First-principles data

| Crystal | Symmetry | Method | Result |
|---|---|---|---|
| monoclinic C12H12Cu2N8 | P2_1/c, #14 | r²SCAN+rVV10 | 3d orbital population per Cu atom (occupied states) 9.6; VBM-referenced center of mass of the occupied Cu 3d partial DOS -0.82 eV; 2p orbital population per C atom (occupied states) 2.4; VBM-referenced center of mass of the occupied C 2p partial DOS -5.72 eV; 2p orbital population per N atom (occupied states) 3.5; VBM-referenced center of mass of the occupied N 2p partial DOS -4.90 eV |
| C30H22Co2N4O10 | P-1 | r²SCAN+rVV10 | 2p orbital population per N atom (occupied states) 3.4; VBM-referenced center of mass of the occupied N 2p partial DOS -5.18 eV; 1s orbital population per H atom (occupied states) 0.6; VBM-referenced center of mass of the occupied H 1s partial DOS -6.87 eV; 3d orbital population per Co atom (occupied states) 7.2; VBM-referenced center of mass of the occupied Co 3d partial DOS -1.99 eV |
| Sr3NiIn3Ge2 | P-62m | DFT-r2SCAN | 4s orbital population per Ge atom (occupied states) 1.6; occupied Ge 4s band centre relative to E_F -7.88 eV; 4p orbital population per Ge atom (occupied states) 3.5; occupied Ge 4p band centre relative to E_F -1.61 eV |
| orthorhombic Ga3Pt4Zn4 | Immm, #71 | DFT-r2SCAN | 4p orbital population per Ga atom (occupied states) 2.5; occupied Ga 4p band centre relative to E_F -4.76 eV |
| orthorhombic B2CeRu | Pnma, #62 | DFT-r2SCAN | 2p orbital population per B atom (occupied states) 2.3; occupied B 2p band centre relative to E_F -4.00 eV |
| tetragonal Ge2LaRu2 | I4/mmm, #139 | DFT-r2SCAN | 5d orbital population per La atom (occupied states) 2.0; occupied La 5d band centre relative to E_F -2.67 eV; 4f orbital population per La atom (occupied states) 0.2; occupied La 4f band centre relative to E_F -1.84 eV; 4d orbital population per Ru atom (occupied states) 7.5; occupied Ru 4d band centre relative to E_F -2.21 eV |
| triclinic AlBi2BrCl4Se2 | P-1, #2 | r²SCAN+rVV10 | 6s orbital population per Bi atom (occupied states) 1.9; VBM-referenced center of mass of the occupied Bi 6s partial DOS -10.06 eV; 6p orbital population per Bi atom (occupied states) 2.2; 3p orbital population per Al atom (occupied states) 1.5; 4p orbital population per Se atom (occupied states) 4.4; VBM-referenced center of mass of the occupied Se 4p partial DOS -1.99 eV |
| monoclinic CsCuSe3Ti | P2_1/m, #11 | r²SCAN+rVV10 | 4p orbital population per Se atom (occupied states) 4.8; VBM-referenced center of mass of the occupied Se 4p partial DOS -3.18 eV |
| orthorhombic AsNbNi | Pnma, #62 | DFT-r2SCAN | 4p orbital population per As atom (occupied states) 3.7; occupied As 4p band centre relative to E_F -5.48 eV |
| tetragonal CuPSiTi | P4/nmm, #129 | DFT-r2SCAN | 3p orbital population per P atom (occupied states) 4.0; occupied P 3p band centre relative to E_F -4.58 eV |
| Y3GaTe2 | Immm | r²SCAN+rVV10 | 5s orbital population per Te atom (occupied states) 1.6; occupied Te 5s band centre relative to E_F -12.31 eV; 5p orbital population per Te atom (occupied states) 4.5; occupied Te 5p band centre relative to E_F -3.95 eV |
| CsAuBr2Cl6 | P1 | r²SCAN+rVV10 | 3p orbital population per Cl atom (occupied states) 5.3; VBM-referenced center of mass of the occupied Cl 3p partial DOS -2.08 eV |